HgGeTeO$_6$ in P312 by SevenNet-l3i5 (machine-learned potential) => lowest optical phonon at the zone centre (negative if imaginary) 79.56 cm⁻¹
C5H4N2O3S2 in P-1, at 2 GPa by r2SCAN-L => theoretical band gap 2.13 eV
HfTiCSi in R3m by SevenNet-l3i5 (machine-learned potential) => shear modulus (Hill average) 74.16 GPa, Young's modulus (Hill average) 194.1 GPa, elastic constant C11 267.6 GPa, elastic constant C12 106.9 GPa, elastic constant C13 126.1 GPa, elastic constant C33 267.6 GPa
PdPtNi6 in P-6m2, spins ferromagnetic by WC => magnetic moment 0.58 μB per atom
K2NiCoH6 in P-3m1, #164 by MACE-MPA-0 (machine-learned potential) (remark: without LO-TO splitting) => highest zone-center phonon 1469 cm⁻¹
FeCoRuGe in P3m1, P3m1 order with 33% unlike pairs by N12 => density of states within about 0.4 eV of the Fermi level 1.006 states/eV per atom, spin polarisation near the Fermi level -38.42 %, largest spin moment on one atom 2.757 μB
C$_{17}$Fe$_5$PdO$_{16}$ in P$\bar{1}$ by rVV10 => formation energy -0.75 eV per atom
Sc$_2$Pt$_3$Pd$_3$ in Pmmm by GGA-PBEsol => volume 15.4 Å³ per atom
Cd$_4$Sb$_2$Se in I4/mmm by BEEF-vdW => density of states within about 0.2 eV of the Fermi level 0.554 states/eV per atom
TiSiC$_2$ in R3m, R3m-ordered, unlike-pair fraction 38% by PET-OMAD-S (machine-learned potential) => elastic Debye temperature 656.2 K
1T-NbSe$_2$ by r2SCAN+D3(BJ) => density 6.351 g/cm³, mean distance to the nearest neighbour 2.598 Å, lattice constant a 3.482 Å, lattice constant c 6.247 Å, shortest distance from Nb to another atom 2.598 Å; vs experimental value: a = 3.53, c = 6.29 Å (CdI2 type, listed with 1050 C); NbSe2 (2H, P63/mmc): density = 6.3 g/cm³
Pt$_4$Co$_4$Al in I4/mmm by r²SCAN => bulk modulus 208 GPa
In$_5$PAs$_3$Sb in Imm2 by PET-OMAD-S (machine-learned potential) => lowest optical phonon at the zone centre (negative if imaginary) 36.33 cm⁻¹
C$_6$H$_{16}$I$_2$N$_2$Pd in C2/c, at p = 3 GPa by r²SCAN (remark: doubtful) => hole mass (harmonic mean over directions) 1.683 m_e
NbAu$_6$Zn in P4/mmm by r²SCAN => volume 17.4 Å³ per atom
Y$_2$ZnSnO$_6$ in C2/m by TASK => median energy of the optical transitions 10.32 eV